Simulation summary

According to RPBE, diffusion of the pair of substitutional Si and a vacancy on Al sites along the coincidence interface of Al-terminated θ-CuAl2(001) with O-terminated α-quartz SiO2(0001) (matched at 3:5 surface cells, rotated by 15°, SiO2 strained by 3.5% and -0.4%) (remark: the same calculation in r2SCAN missed its lab check; an idealized interface) has a point-defect segregation energy from bulk CuAl2 (negative if exothermic) of -1.76 eV.
At the RPBE level, diffusion of the interstitial O along the coincidence interface of Al-terminated θ-CuAl2(001) with Ta-terminated WC-type TaN(0001) (matched at 3:15 surface cells, rotated by 15°, TaN strained by 0.1% and -3.7%) (remark: the same calculation in r2SCAN missed its lab check; an idealized interface) shows a point-defect segregation energy from bulk CuAl2 (negative if exothermic) of -0.75 eV.
At the r²SCAN level, diffusion of the pair of substitutional S and a vacancy on Al sites along the (112)[1-10] symmetric tilt grain boundary in θ-CuAl2 (remark: not checked against measurements; the defect's lowest form includes an antisite, and might come apart) shows a point-defect segregation energy from bulk CuAl2 (negative if exothermic) of -0.98 eV.
At the PBEsol level, diffusion of the interstitial N along the coincidence interface of Al-terminated θ-CuAl2(001) with TiN(001) (matched at 1:4 surface cells, rotated by 0°, TiN strained by 0.3% and 0.3%) (remark: the same calculation in r2SCAN missed its lab check; an idealized interface) shows a point-defect segregation energy from bulk CuAl2 (negative if exothermic) of -0.05 eV.